DFT results

gas-phase reaction Al2(CH3CH(CH2)CH3)6 → 2 Al(CH3CH(CH2)CH3)3 | r²SCAN+rVV10//PBE0-D3(BJ) (remark: not checked against measurements) | dissociation enthalpy (T = 298 K): 79.6 kJ mol⁻¹
amorphous Al2O3 with 7.2 OH per nm², F atom (bonded to 2 Al of the surface) of reacted XeF2 (split into Xe (with no bond to the surface) and 2 × F (on Al)), coverage 0.90 per nm² | r²SCAN ΔSCF on r²SCAN+rVV10 geometries (remark: its lab check passed, but had no case like this; one small patch, and a learned potential made the glass; the surface is metastable, as it has a lower form; other products may be lower) | binding energy Eb of the fluorine 1s level with respect to the vacuum level of the surface without adsorbates (calibrated to one measured line): 690.06 eV
an isolated pair of neutral Fe and Lu atoms, lowest electronic state found, relative to the separate atoms | scalar-relativistic MP2 (remark: not checked against measurements) | pair potential V(r) at r = 1.1 Å: 64.29 eV
rhombohedral PrAlO3 | DFT (LDA) (remark: this method missed its lab check; 4f levels left out) | theoretical bandgap energy: 4.03 eV